Calculated properties

With PBEsol+SOC, we obtain for Mn3Sn (Fm-3m, cubic) (remark: not the ground state; doubtful: it includes the strain energy of another functional's geometry) a relative total energy (P63/mmc phase taken as zero) of 78.18 meV/atom.
Calculations on InSe (P63/mmc, hexagonal) (B4-type starting model) with HSE06+D3(BJ) (remark: doubtful: it includes the strain energy of another functional's geometry) yield a relative total energy (P63/mmc phase taken as zero) of 259.6 meV/atom.